Computed values

At the DFT (PBEsol) level, trigonal AsIn3Sb2 (space group P-3m1) shows an atomic volume of 25.9 Å3/atom.
At the vdW-DF-C09 level, tetragonal AlBP2 (space group P-4m2) shows an atomic volume of 16.1 Å3/atom.
At the r2SCAN meta-GGA level, Pd_Ag in tetragonal AgZr3 (space group P4/mmm) (-1% (001) epitaxial strain, dopant fraction 1/8) shows a mean density of states in a window of roughly ±0.4 eV centred on EF of 1.187 states/eV per atom.
According to MACE-MPA-0 (machine-learned potential), MgCdSn2O6 (space group R3) has an isotropic aggregate VS of 3.009 km/s and an elastic Debye temperature θD of 431.8 K.
At the PW91 level, the orthorhombic CoGeNiSi(010) surface (space group Pmn2_1) (16.0-Å-thick slab) shows a mean density of states in a window of roughly ±0.2 eV centred on EF of 0.637 states/eV per atom.
According to PW91, the (100) surface of CoPdSi2 (space group P21) (13.8 Å film) has a mean density of states in a window of roughly ±0.2 eV centred on EF of 0.476 states/eV per atom.
At the r2SCAN+rVV10 level, TiCoSi4 (space group Amm2) shows a mean density of states in a window of roughly ±0.2 eV centred on EF of 0.535 states/eV per atom.
At the vdW-DF-cx level, NaCl-type sodium bromide shows a conduction-band effective mass of 0.33 m0.
According to DFT (PBE), orthorhombic Ge2Si4Ta3 (space group C222) has a G_Hill of 128.0 GPa and a Hill Young's modulus EH of 308.1 GPa.
At the DFT (PBEsol) level, I_Se in orthorhombic Pb4S3Se (space group Pmmm) (1-in-4 replacement) shows a calculated HOMO-LUMO gap of 0.000 eV and a calculated max. energy gap near EF of 0.244 eV.
At the PBE+D3(BJ) level, As_Se in hexagonal NbSSe (space group P-6m2) (1-in-8 replacement) shows an a-axis length of 3.354 Å, a unit-cell edge length c of 12.18 Å, a mean distance between the dopant and its 3 nearest neighbours of 2.588 Å and a relative change in mean atomic volume of -0.629 %.
At the WC level, a (100) slab of AgCuIn4 (roughly 10 Å in thickness, outermost In sites occupied by Sn) shows a mean density of states in a window of roughly ±0.2 eV centred on EF of 0.483 states/eV per atom.